| Formula | Symmetry | Functional | Elastic constant (C55) [GPa] |
|---|---|---|---|
| Ba2Cd3Bi4 | #64 | r2SCAN+rVV10 | 12.0 |